Calculated properties

Calculations on random substitution of aluminum by nickel in cubic AlNi3 (Pm-3m) (23% Al-site defects, equivalent to 5.8 in every 100 lattice sites, spins initialized ferromagnetically) with DFT-PBEsol yield a shortest distance from Al to the nearest Al of 3.47 Å, a shortest distance from Al to the nearest Ni of 2.46 Å and a shortest distance from Ni to the nearest Ni of 2.43 Å.
With DFT-PBEsol, we obtain for random substitution of aluminum by ruthenium in cubic AlRu (Pm-3m) (12% Al-site defects, equivalent to 6.1 in every 100 lattice sites, spins initialized ferromagnetically) a shortest distance from Al to the nearest Al of 2.88 Å, a shortest distance from Al to the nearest Ru of 2.49 Å and a shortest distance from Ru to the nearest Ru of 2.51 Å.
Calculations on atomic site-swapping disorder in cubic AlNb3 (Pm-3n) (S_LRO = 0.75, versus 1 for the ordered crystal and 0 for random site occupancy) with DFT-PBEsol yield a shortest distance from Al to the nearest Al of 2.56 Å, a shortest distance from Al to the nearest Nb of 2.61 Å and a shortest distance from Nb to the nearest Nb of 2.49 Å.